Computed values

- Cs2Zn2SbP (No. 187): DFT-PBEsol shear modulus (Hill average) 18.94 GPa, Young's modulus (Hill average) 47.11 GPa, elastic constant C11 73.58 GPa, elastic constant C12 29.06 GPa, elastic constant C13 8.94 GPa, elastic constant C33 47.80 GPa